PET-OMat-S (machine-learned potential) run on AlTi₂BiO₆ (space group No. 107) finished: lowest ω_opt(Γ) (< 0 if imaginary) = 52.73 cm-1
rVV10 run on C₁₂H₁₄Cl₂P₂O₈ (space group No. 2) finished: lowest ω_opt(Γ) (< 0 if imaginary) = 33.63 cm-1
MACE-MPA-0 (machine-learned potential) run on Ni8AuInSn2 (space group P3m1) finished: lowest ω_opt(Γ) (< 0 if imaginary) = 33.11 cm-1
PBEsol run on RbFeGaF₆ (space group No. 149) finished: lowest ω_opt(Γ) (< 0 if imaginary) = -101.2 cm-1
HSE06 run on LaZnGe (space group No. 194) finished: lowest ω_opt(Γ) (< 0 if imaginary) = 80.30 cm-1
PBEsol run on KMgBiI₆ (space group No. 149) finished: lowest ω_opt(Γ) (< 0 if imaginary) = 18.73 cm-1, relative permittivity ε_r (electronic contribution, averaged over directions) = 4.503, directionally averaged long-wavelength refractive index = 2.122, birefringence (n_e − n_o) = -0.245
EAM (force field) run on Ti₄CoCu₃ (space group No. 107) finished: lowest ω_opt(Γ) (< 0 if imaginary) = 76.66 cm-1
AM05 run on RbBe₄As₃ (space group No. 123) finished: lowest ω_opt(Γ) (< 0 if imaginary) = 59.57 cm-1
rigid-ion Morse (force field) run on Ba2SrSn2O7 (space group I4/mmm) finished: lowest ω_opt(Γ) (< 0 if imaginary) = 62.84 cm-1
MACE-MPA-0 (machine-learned potential) run on Au₄CoGa (space group No. 65) finished: lowest ω_opt(Γ) (< 0 if imaginary) = 52.02 cm-1
PET-OMAD-S (machine-learned potential) run on Li6LaSc (space group P4/mmm) (remark: doubtful: it relaxed to a cell whose proportions differ from the given one's by over 8%) finished: lowest ω_opt(Γ) (< 0 if imaginary) = -33.28 cm-1
PET-OMat-S (machine-learned potential) run on SrCaAu₂In₈ (space group No. 25) finished: lowest ω_opt(Γ) (< 0 if imaginary) = 24.48 cm-1
PET-OMat-S (machine-learned potential) run on CoIrSi₄ (space group No. 123) finished: lowest ω_opt(Γ) (< 0 if imaginary) = 132.4 cm-1
PET-OMat-S (machine-learned potential) run on RbYCl2Br2 (space group R3m) finished: lowest ω_opt(Γ) (< 0 if imaginary) = 36.61 cm-1
HSE06 run on LaAu₄Zn₃ (space group No. 123) finished: lowest ω_opt(Γ) (< 0 if imaginary) = -31.21 cm-1
PBEsol run on hexagonal chromium disilicide, +1% uniaxial strain along [0001] finished: lowest ω_opt(Γ) (< 0 if imaginary) = 204.8 cm-1
EAM (force field) run on Pt₇Co₄ (space group No. 2) finished: lowest ω_opt(Γ) (< 0 if imaginary) = 67.56 cm-1
PET-OMat-S (machine-learned potential) run on Ag2Co8Ni (space group C2/m) finished: lowest ω_opt(Γ) (< 0 if imaginary) = 107.6 cm-1
MACE-MPA-0 (machine-learned potential) run on cubic CsPbCl3 (space group Pm-3m) finished: lowest ω_opt(Γ) (< 0 if imaginary) = 18.34 cm-1
PET-MAD-S 1.6 (machine-learned potential) run on MgCl2, sheet, -0.5% biaxial strain in its plane finished: lowest ω_opt(Γ) (< 0 if imaginary) = 154.8 cm-1
PET-OMat-S (machine-learned potential) run on Ir₈Pt (space group No. 139) finished: lowest ω_opt(Γ) (< 0 if imaginary) = 108.5 cm-1
PBEsol run on Ta₄IrZn₃ (space group No. 47) finished: lowest ω_opt(Γ) (< 0 if imaginary) = 92.22 cm-1
PET-OMat-S (machine-learned potential) run on Ta₂Pd₄Ag₃ (space group No. 12) finished: lowest ω_opt(Γ) (< 0 if imaginary) = 72.70 cm-1
MACE-MPA-0 (machine-learned potential) run on Ca2NbBiO6 (space group R3) finished: lowest ω_opt(Γ) (< 0 if imaginary) = 115.5 cm-1